First-principles data

We ran ωB97M-V/SMD//B3LYP-D4 with no outer waters on the aqueous conversion of [Bi(HO2)(OH)(H2O)3]⁺ (roughly square pyramidal, singlet, ligand bound by 1 O, protonated at O) to [Bi(HO2)(OH)(H2O)2]⁺ (seesaw, singlet, ligand bound by 1 O, protonated at O) (balanced by liquid water; ligand, in any protonation state: peroxide) (remark: not checked against measurements) and found that its standard Gibbs free energy change at 25 °C is -7.0 kJ mol⁻¹.
When the aqueous conversion of [Ce(C2O4)(OH)(H2O)4] (distorted capped trigonal prismatic, doublet, ligand bound by 2 carboxyl O) to [Ce(C2O4)(OH)(H2O)5] (dodecahedral, doublet, ligand bound by 2 carboxyl O) (balanced by liquid water; ligand, in any protonation state: oxalate) is calculated with ωB97M-V/SMD//B3LYP-D4 with no outer waters (remark: not checked against measurements; a structure keeps a stray imaginary mode), the standard Gibbs free energy change at 25 °C is 4.7 kJ mol⁻¹.
When the aqueous conversion of [Ge(C2H3O2)(OH)3(H2O)] (trigonal bipyramidal, singlet, ligand bound by 1 carboxyl O) to [Ge(C2H3O2)(OH)3] (tetrahedral, singlet, ligand bound by 1 carboxyl O) (balanced by liquid water; ligand, in any protonation state: acetate) is calculated with ωB97M-V/SMD//B3LYP-D4 with 12 explicit outer waters and a learned potential's vibrations (remark: not checked against measurements; unsure by about 10 kJ/mol), the standard Gibbs free energy change at 25 °C is 4.0 kJ mol⁻¹.
When the aqueous conversion of [InF2(OH)(H2O)3] (octahedral, singlet) to [InF2(OH)(H2O)4] (pentagonal bipyramidal, singlet) (balanced by liquid water) is calculated with ωB97M-V/SMD//B3LYP-D4 with 12 explicit outer waters and a learned potential's vibrations (remark: not checked against measurements; unsure by about 10 kJ/mol), the standard Gibbs free energy change at 25 °C is 29.0 kJ mol⁻¹.